According to r²SCAN+rVV10, ZnYCsBr6 (P312) has a hole mass (in the ab plane) of 3.1 m_e.